Calculated properties

Within unimolecular rate theory on CCSD(T)//PBE0-D3(BJ), gaseous CF4 (10 Pa mixed with 100 Pa of N$_2$) (remark: the same calculation in ωB97M-V missed its lab check on main-group rates) is found to have a log k upper limit (base 10, k in s⁻¹) for total one-step unimolecular decomposition at 100 °C of -59.0, a log k upper limit (base 10, k in s⁻¹) for total one-step unimolecular decomposition at 200 °C of -43.3, a log k upper limit (base 10, k in s⁻¹) for total one-step unimolecular decomposition at 300 °C of -33.1 and a log k upper limit (base 10, k in s⁻¹) for total one-step unimolecular decomposition at 400 °C of -26.1.

Substitutional Sb (Sb$_\text{C}$) in cubic diamond (C) (charge state q = 0, spin S = 1/2, defect density 1×10²⁰ cm⁻³) was studied in HSE06 (partly with r2SCAN force constants) + T-matrix and Boltzmann transport (remark: the same calculation in r2SCAN missed its lab check; leaves out scattering by the defect's spin or reorientation; rough, as its electronic state depends on the k-points; the force constants are rough), where its lattice thermal conductivity κ$_L$ at 200 K equals 601 W m-1 K-1, its lattice thermal conductivity κ$_L$ at 400 K equals 404 W m-1 K-1 and its lattice thermal conductivity κ$_L$ at 600 K equals 377 W m-1 K-1.

Within r2SCAN+rVV10, a free-standing (101) film of 8 cation layers cut from polar orthorhombic (Pca21) HfO2 (polar axis c, with 1 × (F⁻ added on the positive face and O replaced by F on the negative face) per 36 Å² cell) (remark: not checked against measurements) is found to have a layer-resolved ECoN, cation layer 1 from the positive (P+) polar surface of 5.2, a layer-resolved ECoN, cation layer 2 from the positive (P+) polar surface of 6.7, a layer-resolved ECoN, cation layer 3 from the positive (P+) polar surface of 6.8, a layer-resolved ECoN, cation layer 4 from the positive (P+) polar surface of 6.7, a layer-resolved ECoN, cation layer 5 from the positive (P+) polar surface of 6.7 and a layer-resolved ECoN, cation layer 6 from the positive (P+) polar surface of 6.8.

An In atom (bonded to 6 O at 2.09 to 2.35 Å) in amorphous oxide with a metal composition of In:Ga:Zn = 2:1:1 (no defects, quench #5) was studied in HSE06 on r2SCAN geometries (remark: such values missed their lab check, which had only other elements; a learned potential made the glass; the sign means little, as η is near 1), where its nuclear quadrupole interaction constant C_Q(¹¹⁵In) equals 185 MHz.

Within r2SCAN, interstitial H (H$_\text{i}$) in Ir [Fm$\bar{3}$m, No. 225] (at 1 bar H$_2$, assuming no compound formation) is found to have a log₁₀ solubility of H (H/host atomic ratio) at 100 °C of -16.3, a log₁₀ solubility of H (H/host atomic ratio) at 400 °C of -10.2 and a log₁₀ solubility of H (H/host atomic ratio) at 800 °C of -7.4.

Within BEEF-vdW on rescaled rev-vdW-DF2 geometries, Ge in place of one Pd atom 4.5 Å below the Pd(111) surface (remark: the same calculation in rev-vdW-DF2 missed its lab check on pure metals) is found to have a Ge_Pd defect formation energy with chemical potentials from solid Ge and solid Pd of -1.63 eV.

Within transition-state theory on rev-vdW-DF2//r2SCAN+rVV10, H2 adsorbed on amorphous SiO2 with 4.1 OH per nm², carrying the product of O-H* + Ru(EtCp)(dmpd) → O-Ru(EtCp)* + Hdmpd (cell footprint 1.45 nm², gas pressure set to 10 Pa) (remark: not checked against measurements; one patch of a glass that a learned potential made; the precursor's own reaction is doubtful; the slab has a lower form) is found to have a log10(θ) at adsorption-desorption equilibrium for the intact molecule, 250 °C, reactions ignored of -7.7.

SiH$_4$(ads) → SiH$_3$(ads) + H(ads) on Si-terminated tetragonal WSi$_2$(112) was studied in harmonic transition-state theory on rev-vdW-DF2 (remark: this method missed its lab check on barriers), where its log10 of the forward rate constant in s⁻¹ at 200 °C equals 6.5, its log10 of the forward rate constant in s⁻¹ at 300 °C equals 7.3, its log10 of the forward rate constant in s⁻¹ at 400 °C equals 7.8, its log10 of the backward rate constant in site⁻¹ s⁻¹ at 300 °C and unit coverages equals -1.6 and its base-10 logarithm of the reactive sticking coefficient at 300 °C equals -4.4.

Within RPBE//rev-vdW-DF2, the reaction C2H5* → CH3* + CH2* on Sc/Si-terminated ScSi(010) (axes c < a < b) is found to have a transition-state energy relative to the adsorbed reactant of 2.09 eV.

the gas-phase dissociation TiCl3(NHMe) → TiCl2(NHMe) + Cl was studied in r2SCAN-D4//ωB97X-D3(BJ) (remark: not checked against measurements), where its bond dissociation energy (BDE) at 0 K equals 4.35 eV.

Within PBEsol, a lone Cu adatom on the Pb-alloyed Ru(0001) surface, with Pb in 25% of top-layer sites (remark: the added element's arrangement is assumed) is found to have a ΔE for adatom–surface atom exchange of -0.692 eV.

Within r2SCAN+rVV10, a surface Ti atom (bonded to 8 Si, and to F of the adsorbate; 0.1 Å above the adsorbate-free surface's top heavy atom) beside intact adsorbed WF6 on bare C54-TiSi2(001) (coverage 0.64 per nm²) (remark: the thin slab distorts; the surface is metastable, as it has a lower form; at best metastable, as a reacted form is lower) is found to have a d$_{min}$(Ti–Si) of 2.57 Å, a maximum Ti–Si bond length of 2.94 Å and an interatomic distance of the Ti-F bond (substrate to adsorbate) of 1.94 Å.